DFT results

r2SCAN meta-GGA gives an additional C atom in a-Ru₅₀Ta₅₀ (in one cell, at the highest saddle of the easiest endless path, with nearby atoms Ru 1.92, Ru 2.05, Ta 2.07, Ta 2.16 Å away) (remark: a learned potential made the glass) an imaginary vibrational frequency of C in the fixed host (lowest of three modes) of 229 cm⁻¹, a ν_2 of C (fixed host, ν_1 ≤ ν_2 ≤ ν_3) of 626 cm-1 and a vibration frequency of the stiffest of the three carbon modes in a static host of 823 cm-1.
r2SCAN meta-GGA predicts that an extra C atom in amorphous TaN (in one cell, at the highest saddle of the easiest endless path, with nearby atoms N 1.87, Ta 2.04, Ta 2.05, Ta 2.20 Å away) (remark: a learned potential made the glass) has an imaginary vibrational frequency of C in the fixed host (lowest of three modes) of 393 cm⁻¹, a ν_2 of C (fixed host, ν_1 ≤ ν_2 ≤ ν_3) of 455 cm-1 and a vibration frequency of the stiffest of the three carbon modes in a static host of 821 cm-1.
r2SCAN meta-GGA predicts that an additional C atom in a-WSi₂ (in one cell, at the highest saddle of the easiest endless path, with nearby atoms W 1.95, W 1.97, W 2.24, W 2.38 Å away) (remark: a learned potential made the glass) has an imaginary vibrational frequency of C in the fixed host (lowest of three modes) of 233 cm⁻¹, a ν_2 of C (fixed host, ν_1 ≤ ν_2 ≤ ν_3) of 402 cm-1 and a vibration frequency of the stiffest of the three carbon modes in a static host of 921 cm-1.